First-principles data

At the r2SCAN level, Hf2FeAu (P4/mmm) shows an interband imaginary permittivity ε″ at 3 eV of 13 and an interband imaginary permittivity ε″ at 5 eV of 11. According to r2SCAN, Ti6WGa5 (C2/m) has an interband imaginary permittivity ε″ at 0.5 eV of 65, an interband imaginary permittivity ε″ at 0.75 eV of 45, an interband imaginary permittivity ε″ at 1 eV of 33, an interband imaginary permittivity ε″ at 1.25 eV of 29, an interband imaginary permittivity ε″ at 1.5 eV of 26 and an interband imaginary permittivity ε″ at 2 eV of 24. According to r2SCAN, Cu2NiSi (P4/mmm) has an interband imaginary permittivity ε″ at 0.5 eV of 34, an interband imaginary permittivity ε″ at 0.75 eV of 12, an interband imaginary permittivity ε″ at 1 eV of 5.2, an interband imaginary permittivity ε″ at 1.25 eV of 7.7, an interband imaginary permittivity ε″ at 1.5 eV of 11 and an interband imaginary permittivity ε″ at 2 eV of 15. At the r2SCAN level, Sc4Ga3Sn (Pmm2) shows an interband imaginary permittivity ε″ at 3 eV of 10 and an interband imaginary permittivity ε″ at 5 eV of 13. At the r2SCAN+rVV10 level, La3YO (Pm-3m, No. 221) shows an interband imaginary permittivity ε″ at 0.5 eV of 82, an interband imaginary permittivity ε″ at 0.75 eV of 49, an interband imaginary permittivity ε″ at 1 eV of 36, an interband imaginary permittivity ε″ at 1.25 eV of 29, an interband imaginary permittivity ε″ at 1.5 eV of 27 and an interband imaginary permittivity ε″ at 2 eV of 17. According to r2SCAN, CaSc3Rh4 (R-3m) has an interband imaginary permittivity ε″ at 3 eV of 6.2 and an interband imaginary permittivity ε″ at 5 eV of 11. According to r2SCAN, LaYRh (P21/c, No. 14) has an interband imaginary permittivity ε″ at 0.5 eV of 59, an interband imaginary permittivity ε″ at 0.75 eV of 41, an interband imaginary permittivity ε″ at 1 eV of 34, an interband imaginary permittivity ε″ at 1.25 eV of 27, an interband imaginary permittivity ε″ at 1.5 eV of 21 and an interband imaginary permittivity ε″ at 2 eV of 15. According to r2SCAN, FeRh4ZnGa2 (P4/mmm, No. 123) has an interband imaginary permittivity ε″ at 3 eV of 17 and an interband imaginary permittivity ε″ at 5 eV of 5.5. According to r2SCAN, ScGaAl (P63/mmc, No. 194) has an interband imaginary permittivity ε″ at 3 eV of 19 and an interband imaginary permittivity ε″ at 5 eV of 9.7. At the r2SCAN level, Y5Mg (P4/mmm, No. 123) shows an interband imaginary permittivity ε″ at 3 eV of 10 and an interband imaginary permittivity ε″ at 5 eV of 3.3. According to r2SCAN, LaPd2Sb2 (P4/nmm, No. 129) has an interband imaginary permittivity ε″ at 0.5 eV of 63, an interband imaginary permittivity ε″ at 0.75 eV of 46, an interband imaginary permittivity ε″ at 1 eV of 27, an interband imaginary permittivity ε″ at 1.25 eV of 15, an interband imaginary permittivity ε″ at 1.5 eV of 13 and an interband imaginary permittivity ε″ at 2 eV of 16. At the r2SCAN+rVV10 level, Ta2S8At (I422) shows an interband imaginary permittivity ε″ at 0.5 eV of 5.2, an interband imaginary permittivity ε″ at 0.75 eV of 3.3, an interband imaginary permittivity ε″ at 1 eV of 2.7, an interband imaginary permittivity ε″ at 1.25 eV of 1.8, an interband imaginary permittivity ε″ at 1.5 eV of 1.7 and an interband imaginary permittivity ε″ at 2 eV of 3.4. According to r2SCAN, YAu3Zn3 (R-3, No. 148) has an interband imaginary permittivity ε″ at 3 eV of 14 and an interband imaginary permittivity ε″ at 5 eV of 5.9. According to r2SCAN, La2RhPt3Al4 (P-4m2) has an interband imaginary permittivity ε″ at 3 eV of 8.6 and an interband imaginary permittivity ε″ at 5 eV of 7.4. According to r2SCAN, Mg5Sn3 (Cmmm) has an interband imaginary permittivity ε″ at 3 eV of 16 and an interband imaginary permittivity ε″ at 5 eV of 2.8. According to r2SCAN, Y3Mg (Immm, No. 71) has an interband imaginary permittivity ε″ at 0.5 eV of 55, an interband imaginary permittivity ε″ at 0.75 eV of 36, an interband imaginary permittivity ε″ at 1 eV of 28, an interband imaginary permittivity ε″ at 1.25 eV of 17, an interband imaginary permittivity ε″ at 1.5 eV of 16 and an interband imaginary permittivity ε″ at 2 eV of 21. At the r2SCAN level, LaMg3Pd2 (P6/mmm, No. 191) shows an interband imaginary permittivity ε″ at 3 eV of 8.4 and an interband imaginary permittivity ε″ at 5 eV of 4.6. At the r2SCAN+rVV10 level, BaSrPdAl (R3m, No. 160) shows an interband imaginary permittivity ε″ at 0.5 eV of 70, an interband imaginary permittivity ε″ at 0.75 eV of 40, an interband imaginary permittivity ε″ at 1 eV of 29, an interband imaginary permittivity ε″ at 1.25 eV of 22, an interband imaginary permittivity ε″ at 1.5 eV of 15 and an interband imaginary permittivity ε″ at 2 eV of 7.3. According to r2SCAN, IrCuZn2 (I4/mmm) has an interband imaginary permittivity ε″ at 3 eV of 9.3 and an interband imaginary permittivity ε″ at 5 eV of 8.0. According to r2SCAN, Pd6Cu5Ag (Cmmm, No. 65) has an interband imaginary permittivity ε″ at 3 eV of 10 and an interband imaginary permittivity ε″ at 5 eV of 5.7. At the r2SCAN level, Rb2Cu2ScS4 (C2/m) shows an interband imaginary permittivity ε″ at 3 eV of 4.1 and an interband imaginary permittivity ε″ at 5 eV of 4.4. At the r2SCAN level, Sc2CuZn3 (Pmm2) shows an interband imaginary permittivity ε″ at 3 eV of 7.5 and an interband imaginary permittivity ε″ at 5 eV of 12. According to r2SCAN, Sr2AuZn4Ge3 (P-4m2) has an interband imaginary permittivity ε″ at 0.5 eV of 28, an interband imaginary permittivity ε″ at 0.75 eV of 18, an interband imaginary permittivity ε″ at 1 eV of 21, an interband imaginary permittivity ε″ at 1.25 eV of 17, an interband imaginary permittivity ε″ at 1.5 eV of 15 and an interband imaginary permittivity ε″ at 2 eV of 18. According to r2SCAN, Na2Cu2ZrSe4 (C2/m) has an interband imaginary permittivity ε″ at 0.5 eV of 1.0, an interband imaginary permittivity ε″ at 0.75 eV of 0.57, an interband imaginary permittivity ε″ at 1 eV of 1.5, an interband imaginary permittivity ε″ at 1.25 eV of 1.6, an interband imaginary permittivity ε″ at 1.5 eV of 3.2 and an interband imaginary permittivity ε″ at 2 eV of 9.4.